We ran GAM on phosphorus at the tellurium position (site 6 of 6) in Cd3Hg2ZnTe6 in P1, #1 (1 in 18) (remark: doubtful: it includes the strain energy of another functional's geometry) and found that its substitution energy is 1.6 eV. We ran LDA on lead at the indium position in AgInHfS4 in Imma, #74 (1 in 4) (remark: doubtful: it includes the strain energy of another functional's geometry) and found that its substitution energy is 1.0 eV. When strontium at the lead position in rutile PbO2 (1 in 8) is calculated with r²SCAN (remark: doubtful), the substitution energy is -0.2 eV. We ran GGA-PBEsol on rhodium at the cobalt position in C15 NbCo2 (1 in 16) and found that its substitution energy is 0.0 eV. When zirconium at the vanadium position (site 1 of 4) in CaV4O10 in Pm, #6 (1 in 8) is calculated with r²SCAN, the substitution energy is -1.9 eV. We ran MACE-MPA-0 (machine-learned potential) on nitrogen at the sulfur position (4-fold site) in BaCo2S3 in Cmcm, #63 (1 in 12) and found that its substitution energy is 1.0 eV. We ran r²SCAN on cobalt at the iron position in FeSi in Pm-3m, #221 (1 in 16) and found that its substitution energy is 0.0 eV. We ran r²SCAN on nickel at the platinum position in CoPtGe4 in R-3m, #166 (1 in 4) and found that its substitution energy is 0.6 eV. When cadmium at the copper position in CuAl2O4 in I4_1/amd, #141 (1 in 4) is calculated with PBEsol+D3(BJ) (remark: doubtful: it includes the strain energy of another functional's geometry), the substitution energy is -1.2 eV. When indium at the tin position in Zr5SnSb2 in C2/c, #15 (1 in 4) is calculated with AM05 (remark: doubtful: it includes the strain energy of another functional's geometry), the substitution energy is 0.5 eV. When platinum at the silver position (14-fold site) in La4PdAg3 in P4/mmm, #123 (1 in 12) is calculated with SG4 (remark: doubtful: it includes the strain energy of another functional's geometry), the substitution energy is -1.7 eV. When La substituting for Sr (site 1 of 2) in Sr2IrZn in R3m (1 in 14) is calculated with PET-OMat-S (machine-learned potential), the substitution energy is -0.5 eV.